| crystal | space group | case | method | remark | result |
|---|---|---|---|---|---|
| single Pd atom adsorbed on a free-standing 1H-MoS$_{2}$ monolayer containing one substitutional Nb at one Mo site | - | adsorbed state, relaxed | r2SCAN+rVV10 | - | Bader charge of Pd 0.24 e; site-projected moment of Pd (Hirshfeld scheme) 0.21 Bohr magnetons; total magnetic moment 1 Bohr magnetons; minimum Pd–S distance 2.35 Å; minimum Pd–Nb distance 2.82 Å |
| one Pd atom on a free-standing octahedral (1T) HfSe$_{2}$ monolayer missing one Se atom from its upper face | - | landing site for approach from below | r2SCAN+rVV10 | - | Bader charge of Pd -0.56 e; site-projected moment of Pd (Hirshfeld scheme) 0.00 Bohr magnetons; total magnetic moment 0 Bohr magnetons; minimum Pd–Se distance 2.46 Å; minimum Pd–Hf distance 2.68 Å |
| single palladium adatom on suspended monolayer MoSe$_{2}$ (1H polytype) without defects | - | adsorbed state, relaxed | r2SCAN+rVV10 | - | Bader charge of Pd 0.07 e; site-projected moment of Pd (Hirshfeld scheme) 0.00 Bohr magnetons; total magnetic moment 0 Bohr magnetons; minimum Pd–Se distance 2.42 Å; minimum Pd–Mo distance 2.88 Å |
| lone palladium (Pd) atom on free-standing monolayer hexagonal BN with a single B vacancy whose 3 surrounding atoms are O-substituted | - | adsorbed state, relaxed | r2SCAN+rVV10 | - | Bader charge of Pd 0.06 e; site-projected moment of Pd (Hirshfeld scheme) 0.00 Bohr magnetons; total magnetic moment 0 Bohr magnetons; minimum Pd–N distance 2.11 Å |
| Pd atom inserted into amorphous Ta$_{36}$Si$_{14}$N$_{50}$ | - | seeded in the largest open-volume sites and relaxed, site-averaged | r2SCAN | a learned potential made the glass | net atomic charge of Pd at its resting site from Bader analysis -0.23 e; V$_{Bader}$(Pd) at the energy minimum 17.4 Å3; magnetic moment of Pd at rest 0.0 Bohr magnetons; first-neighbour distance of the Pd atom at its local energy minimum 2.14 Å |
| Mo | No. 229 | Pd_Mo at the (112) CTB | r2SCAN | - | net atomic charge of Pd from Bader analysis, site nearest the fault plane -0.88 e; nearest-neighbor distance of Pd on the site nearest the fault plane 2.76 Å; QTAIM charge of Pd at a site remote from the fault -0.87 e; shortest bond length of Pd in the bulk-like region away from the fault 2.778 Å; ΔV$_{rel}$ at a site remote from the fault plane -0.5 Å3 |
| gaseous (allyl)(cyclopentadienyl)palladium (PdCp(allyl)) | - | Pd atom (bonded to 8 C), isolated molecule | r2SCAN on r2SCAN+rVV10 geometries | - | ground-state Bader charge of Pd 0.36 e; final-state Bader charge of Pd, including the core-hole charge 0.55 e |
| TiSi$_{2}$ | No. 70 | palladium interstitial defect | r2SCAN | - | Bader charge on Pd -2.10 e; magnetic moment on the Pd atom 0.0 Bohr magnetons; relaxation volume 26.1 Å3; minimum Pd-Si distance 2.21 Å; minimum Pd-Ti distance 2.64 Å |
| Al$_{2}$Cu | No. 140 | palladium incorporated on the copper sublattice | r2SCAN | - | Bader charge on Pd -3.13 e; magnetic moment on the Pd atom 0.0 Bohr magnetons; relaxation volume 4.9 Å3; minimum Pd-Cu distance 2.49 Å; minimum Pd-Al distance 2.58 Å |
| one Pd atom on free-standing pristine monolayer 1H-MoTe2 | - | where it lands | r2SCAN+rVV10 | - | Bader charge of Pd -0.18 e; site-projected moment of Pd (Hirshfeld scheme) 0.00 Bohr magnetons; total magnetic moment 0 Bohr magnetons; minimum Pd–Te distance 2.54 Å; minimum Pd–Mo distance 2.96 Å |